At the DFT (PBEsol) level, RuTaTiW (No. 99) shows a bulk resistivity × MFP, directional mean of 9.612 10⁻¹⁶ Ω m², a ρ0λ within the basal plane of 8.641 10⁻¹⁶ Ω m², a ρ × λ parallel to the c axis of 12.40 10⁻¹⁶ Ω m², a Hill-averaged Poisson ratio of 0.321, a longitudinal sound speed in the polycrystalline material of 5.209 km/s and a vt (polycrystal) of 2.676 km/s.
According to DFT (PBEsol), CuGaPt2 (No. 139) has a bulk resistivity × MFP, directional mean of 10.37 10⁻¹⁶ Ω m², a ρ0λ within the basal plane of 13.02 10⁻¹⁶ Ω m², a ρ × λ parallel to the c axis of 7.364 10⁻¹⁶ Ω m², a Hill-averaged Poisson ratio of 0.355, a longitudinal sound speed in the polycrystalline material of 4.474 km/s and a vt (polycrystal) of 2.122 km/s.
At the DFT (PBEsol) level, RhPt2Zn (I-4m2) shows a bulk resistivity × MFP, directional mean of 9.254 10⁻¹⁶ Ω m², a ρ0λ within the basal plane of 7.795 10⁻¹⁶ Ω m², a ρ × λ parallel to the c axis of 14.79 10⁻¹⁶ Ω m², a Hill-averaged Poisson ratio of 0.354, a longitudinal sound speed in the polycrystalline material of 4.609 km/s and a vt (polycrystal) of 2.192 km/s.
According to DFT (PBEsol), ZrAu3 (I4/mmm) has a bulk resistivity × MFP, directional mean of 11.40 10⁻¹⁶ Ω m², a ρ0λ within the basal plane of 10.10 10⁻¹⁶ Ω m², a ρ × λ parallel to the c axis of 15.36 10⁻¹⁶ Ω m², a Hill-averaged Poisson ratio of 0.384, a longitudinal sound speed in the polycrystalline material of 3.781 km/s and a vt (polycrystal) of 1.640 km/s.
According to DFT (PBEsol), HfPdTiW (No. 99) has a bulk resistivity × MFP, directional mean of 11.07 10⁻¹⁶ Ω m², a ρ0λ within the basal plane of 9.312 10⁻¹⁶ Ω m², a ρ × λ parallel to the c axis of 17.81 10⁻¹⁶ Ω m², a Hill-averaged Poisson ratio of 0.338, a longitudinal sound speed in the polycrystalline material of 4.554 km/s and a vt (polycrystal) of 2.253 km/s.
According to DFT (PBEsol), NiRh2 (No. 139) has a bulk resistivity × MFP, directional mean of 3.767 10⁻¹⁶ Ω m², a ρ0λ within the basal plane of 3.737 10⁻¹⁶ Ω m², a ρ × λ parallel to the c axis of 3.829 10⁻¹⁶ Ω m², a Hill-averaged Poisson ratio of 0.284, a longitudinal sound speed in the polycrystalline material of 6.238 km/s and a vt (polycrystal) of 3.426 km/s.
At the DFT (PBEsol) level, La2InAl (P4/mmm) shows a bulk resistivity × MFP, directional mean of 31.32 10⁻¹⁶ Ω m², a ρ0λ within the basal plane of 30.68 10⁻¹⁶ Ω m², a ρ × λ parallel to the c axis of 32.67 10⁻¹⁶ Ω m², a Hill-averaged Poisson ratio of 0.292, a longitudinal sound speed in the polycrystalline material of 3.782 km/s and a vt (polycrystal) of 2.050 km/s.
At the DFT (PBEsol) level, AuIn2Ti (No. 123) shows a bulk resistivity × MFP, directional mean of 15.70 10⁻¹⁶ Ω m², a ρ0λ within the basal plane of 17.82 10⁻¹⁶ Ω m², a ρ × λ parallel to the c axis of 12.69 10⁻¹⁶ Ω m², a Hill-averaged Poisson ratio of 0.318, a longitudinal sound speed in the polycrystalline material of 4.071 km/s and a vt (polycrystal) of 2.103 km/s.